Simulation summary

a fcc Ni (110) contact to cubic Sc4C3 (110) was studied in r²SCAN+rVV10 with HSE06 band edges (remark: this method failed a lab check: a barrier's change between two metals on one substrate), where its electron barrier equals 0.74 eV and its hole barrier equals 0.23 eV. Within DFT-r2SCAN, N in place of Ge or Si at the interface of Si0.75Ge0.25 on Si(001) (1.69×10¹⁴ per cm²) (remark: another sort of site lies lower; the alloy is an ordered stand-in; a nearly equal site gives another shift) is found to have an energy relative to the main interface site (in place of Si, in the first atomic layer of Si0.75Ge0.25) of 0.07 eV, an energy relative to the main interface site (as an interstitial, in the interface) of -0.32 eV, an energy relative to the main interface site (in place of Ge, in the second atomic layer of Si0.75Ge0.25) of 0.04 eV, an energy relative to the main interface site (in place of Si, in the second atomic layer of Si0.75Ge0.25) of 0.00 eV, an energy relative to the main interface site (as an interstitial, in the interior of Si0.75Ge0.25) of -0.31 eV and an energy relative to the main interface site (in place of Si, in the interior of Si0.75Ge0.25) of 0.05 eV. Within r²SCAN+rVV10, β-YF3-type YF3 (010) covered by Cu (001) is found to have a spacing of 2.33 Å. Within r²SCAN+rVV10, Cu(111) on MoSi-ended Mo3Si(001) (A15 structure) is found to have a work of separation of 3.55 J/m², a work of adhesion (at most twice the metal's surface energy) of 3.55 J/m², a contact angle of 24 degrees and a spacing of 2.10 Å. Within r²SCAN+rVV10, a film of hexagonal close-packed Lu (0001) on CaCu5-type ThIr5 (0001) is found to have a work of separation of 5.98 J/m², a shortest distance across of 2.60 Å and a contact potential of -1.79 eV. Within r²SCAN+rVV10 with HSE06 band edges, a body-centered cubic Nb (111) contact to triclinic Fe3Al2Si3 (001) (remark: this method failed a lab check: a barrier's change between two metals on one substrate) is found to have an electron barrier of 0.83 eV and a hole barrier of 0.17 eV. the marcasite-type OsSb2 (110)/tetragonal AlInP2 (112) [zincblende (110)] interface was studied in r²SCAN+rVV10 with HSE06 band edges, where its valence offset (film less substrate) equals 0.22 eV and its conduction offset (film less substrate) equals -1.09 eV. the chalcopyrite MgGeAs2 (100)/tetragonal CdGeAs2 (100) interface, coincidence cell 2 was studied in DFT-HSE06 (remark: not checked against measurements), where its valence offset (film less substrate) equals -0.40 eV and its conduction offset (film less substrate) equals 0.67 eV. Within r²SCAN+rVV10, a film of tetragonal InGaP2 (001) [zincblende (100)] on tetragonal PrOCl (001) is found to have a work of separation of 0.61 J/m², a shortest distance across of 2.70 Å and an interface dipole of 0.12 eV. the monoclinic XeF3 (010)/cubic CdSe (100) interface was studied in r²SCAN+rVV10 with HSE06 band edges, where its valence offset (film less substrate) equals -2.76 eV and its conduction offset (film less substrate) equals 0.08 eV. Within HSE06 + SOC, GaAs0.5Sb0.5/In0.5625Al0.4375As on GaAs0.5Sb0.5(110) is found to have an electron barrier from the first layer into the second of -0.044 eV, a hole barrier from the first layer into the second of 0.608 eV, a theoretical first layer's gap of 0.739 eV and a theoretical second layer's gap of 1.303 eV. Within r²SCAN+rVV10, a film of orthorhombic ZrPtGe (100) on cubic ZnSe (100) is found to have a shortest distance across of 2.77 Å and an interface dipole of -0.32 eV.